## Cs2InSb2 (Cmcm, No. 63)
r²SCAN+rVV10 results
volume per atom: 44.7 A^3/atom

## Tl2O (Fd-3m)
r2SCAN results
ΔHf: -0.65 eV/atom
observed: Tl2O (R-3m): formation enthalpy -175.31 kJ/mol